With r²SCAN, we obtain for MnFeSi5 (Imma) a density of 4.56 g/cm³, an energy above competing phases of 66 meV/atom, a cohesive energy of 4.62 eV/atom and a states at Fermi level of 0.28 per eV per atom.

With r²SCAN+U, we obtain for Ca4NiO5 (#51) a density of 3.90 g/cm³ and an energy above competing phases of 43 meV/atom.

With r²SCAN, we obtain for TiCrGe (P4/nmm) a density of 6.26 g/cm³, an energy above competing phases of -11 meV/atom, a cohesive energy of 4.48 eV/atom and a states at Fermi level of 0.47 per eV per atom.

With r²SCAN+U, we obtain for Zn2InMoO5 (R3m) a density of 6.14 g/cm³.

Calculations on Y2Mo3N6 (P63/mcm) with r²SCAN yield a density of 7.03 g/cm³ and a cohesive energy of 6.06 eV/atom.

Calculations on HfNiSe4 (#11) with r²SCAN+rVV10 yield a density of 6.91 g/cm³, an energy above competing phases of 117 meV/atom, a cohesive energy of 4.56 eV/atom and a states at Fermi level of 0.23 per eV per atom.

Calculations on Ca3Se5Si (#166) with r²SCAN yield a density of 3.68 g/cm³, an energy above competing phases of 118 meV/atom and a cohesive energy of 4.22 eV/atom.

With r²SCAN+rVV10, we obtain for IrO5Ru (#9) a density of 8.47 g/cm³, an energy above competing phases of 41 meV/atom, a cohesive energy of 5.01 eV/atom and a states at Fermi level of 0.51 per eV per atom.

With r²SCAN+rVV10, we obtain for Au2SiTe5W (#2) a density of 8.14 g/cm³, an energy above competing phases of 99 meV/atom, a cohesive energy of 3.73 eV/atom and a states at Fermi level of 0.35 per eV per atom.

Calculations on Pd2S (#123) (no spin) with r²SCAN+rVV10 yield a density of 8.45 g/cm³, a cohesive energy of 4.10 eV/atom and a states at Fermi level of 0.59 per eV per atom.

With r²SCAN+rVV10, we obtain for BiInNa2 (#225) a density of 5.71 g/cm³, an energy above competing phases of 81 meV/atom, a cohesive energy of 2.17 eV/atom and a states at Fermi level of 0.02 per eV per atom.

With r²SCAN, we obtain for SrGe4 (R-3m) a density of 5.10 g/cm³, an energy above competing phases of 54 meV/atom, a cohesive energy of 3.75 eV/atom and a states at Fermi level of 0.06 per eV per atom.